Calculated properties

Cl2Zn in R-3m by DFT-LDA (remark: without LO-TO splitting) -> maximum zone-center phonon frequency (no LO-TO splitting) 268 cm^-1
AlLaO3 in P3m1 by GGA-PBEsol (remark: without LO-TO splitting) -> maximum zone-center phonon frequency (no LO-TO splitting) 710 cm^-1